Relaxed structures from a DFT study of the recoil ejection of Br from the surface of hydroxylated monoclinic HfO2(-111), with 2.3 terminal OH and 2.3 bridging OH per nm², then modified (OH replaced by Br: 0.8 per nm²)

They can include metastable forms, forms that only their symmetry keeps from distorting, and reference structures, such as a clean host or a free molecule. Many lattices were held, and may come from another functional. Learned potentials proposed many of the starting structures, and made any amorphous part.

A slab (1 Br, 11 H, 36 Hf and 77 O atoms), relaxed in r2SCAN with the first 45 atoms held:
125
Lattice="11.8704 0 0 -4.9449 11.0328 0 0 0 25.2" pbc="T T F"
H 5.751 0.775 2.004
H 0.148 4.439 2
H 6.411 8.122 2.001
O 6.536 0.742 2.556
O 0.933 4.409 2.553
O 7.196 8.091 2.554
H 7.313 2.317 2.789
H 1.708 5.995 2.787
H -3.897 9.674 2.787
O 7.827 3.063 3.194
O 2.221 6.74 3.193
O -3.384 10.418 3.194
O 10.59 0.437 3.717
O 4.985 4.115 3.717
O -0.62 7.793 3.717
O 4.18 0.523 3.891
O -1.425 4.201 3.891
O 4.84 7.878 3.891
O 1.743 1.992 4.309
Hf 9.5 2.307 4.263
O 8.008 5.67 4.308
Hf 3.895 5.984 4.263
O 2.403 9.348 4.307
Hf -1.71 9.662 4.263
Hf 6.26 0.164 4.485
O 8.253 0.694 4.528
Hf 3.756 2.563 4.468
Hf 0.655 3.841 4.484
O 2.648 4.372 4.528
Hf -1.849 6.241 4.467
Hf 6.92 7.519 4.484
O -2.957 8.05 4.527
Hf 4.416 9.918 4.467
Hf 0.508 0.409 4.787
Hf 6.774 4.087 4.787
Hf 1.168 7.764 4.787
O 5.817 2.115 5.188
O 0.213 5.793 5.187
O 6.478 9.47 5.187
O -0.555 2.245 5.378
O 5.71 5.923 5.378
O 0.105 9.6 5.378
O 8.502 3.201 5.728
O 2.897 6.879 5.728
O -2.708 10.556 5.728
O 3.716 2.798 6.432
O -1.884 6.48 6.428
O 4.375 10.155 6.42
O 6.623 0.178 6.793
O 1.027 3.849 6.81
O 7.286 7.523 6.793
O 0.204 0.308 6.948
O 6.465 3.983 6.944
O 0.854 7.656 6.938
Hf 5.5 1.987 7.275
Hf -0.104 5.658 7.282
Hf 6.158 9.332 7.266
O 4.214 0.412 7.507
O -1.388 4.091 7.488
O 4.876 7.761 7.489
Hf 0.378 9.659 7.549
Hf -0.28 2.309 7.594
Hf 5.977 5.982 7.58
O 9.638 1.679 7.738
Hf 8.525 3.523 7.734
O 4.024 5.35 7.728
Hf 2.916 7.188 7.731
O -1.572 9.037 7.743
Hf -2.692 10.875 7.747
Hf 8.363 0.12 7.976
Hf 2.757 3.789 8.004
Hf -2.845 7.471 7.976
O 1.756 1.809 8.34
O 8.015 5.5 8.317
O 2.402 9.167 8.3
O 7.247 1.98 8.539
O 1.634 5.651 8.549
O -3.971 9.319 8.52
O 5.143 10.202 8.82
O 4.522 2.872 8.852
O -1.096 6.557 8.854
O -0.239 2.763 9.606
O 6.007 6.384 9.604
O 0.429 10.097 9.579
O 8.917 3.604 9.82
O 3.293 7.266 9.817
O -2.323 10.917 9.88
O 8.009 0.004 10.057
O 2.401 3.68 10.087
O -3.197 7.385 10.064
Hf 7.746 5.423 10.44
Hf 2.173 9.081 10.424
Hf 1.482 1.735 10.47
O 0.231 0.117 10.575
Hf 7.721 2.036 10.717
O 6.544 3.806 10.735
Hf 2.065 5.698 10.735
O 0.908 7.503 10.71
Hf -3.579 9.36 10.695
Hf 5.197 10.54 10.745
Hf 4.563 3.188 10.782
Hf -1.069 6.908 10.787
O 6.378 8.765 11.14
Hf -0.599 10.839 11.11
O 5.805 1.423 11.208
O 9.738 1.447 11.168
Hf -1.343 3.493 11.182
O 0.132 5.131 11.189
O 4.131 5.125 11.174
Hf 4.896 7.134 11.181
O -1.522 8.884 11.271
O 3.326 1.673 11.462
O -2.336 5.43 11.506
O 3.927 9.069 11.51
O 0.357 2.531 12.126
O 6.637 6.223 12.139
O 1.059 9.877 12.124
O 8.632 3.069 12.419
O 2.974 6.731 12.411
H 7.13 6.791 12.746
H 1.559 10.437 12.731
H 8.185 3.812 12.847
H 2.522 7.47 12.842
H 0.315 1.898 12.858
Br -3.208 10.403 13.229
